DFT results

[r²SCAN] (0001)-oriented K₄RbCsP₂ surface (R3̄m, rhombohedral): γ_surf = 0.19 J/m²
[r2SCAN+rVV10] (101)-oriented MgBaSe₂ surface (Pnma, orthorhombic): γ_surf = 0.62 J/m²
[r²SCAN] (102)-oriented CoMnPaSi₂ surface (P4/nmm, tetragonal): γ_surf = 1.90 J/m²
[r2SCAN+rVV10] (110)-oriented Re₃HSe₄ surface (C2/m, monoclinic) (remark: may be polar): γ_surf = 0.43 J/m²
[r2SCAN+rVV10] SnS6 (P-1), (001) surface, another cut: γ_surf = 0.11 J/m²
[r2SCAN+U] (112̄0)-oriented Mn₃SrO₄ surface (P6₃mc, hexagonal): γ_surf = 0.78 J/m²
[r²SCAN] (100)-oriented IrNiY₂ surface (P2₁/m, monoclinic), no spin: γ_surf = 1.00 J/m²
[r2SCAN+rVV10] (112̄0)-oriented SnGaSb surface (P6₃mc, hexagonal): γ_surf = 0.60 J/m²
[r²SCAN] (331)-oriented MoV surface (Fd3̄m, cubic): γ_surf = 3.11 J/m²
[r²SCAN] (0001)-oriented Ga₃Co₇Cr₄ surface (R3̄m, rhombohedral): γ_surf = 2.53 J/m²
[r²SCAN] Pd4P (Pm), (100) surface: γ_surf = 1.32 J/m²
[r²SCAN] (101̄1)-oriented Fe₅VTi₆N₂ surface (R3̄m, rhombohedral): γ_surf = 2.22 J/m²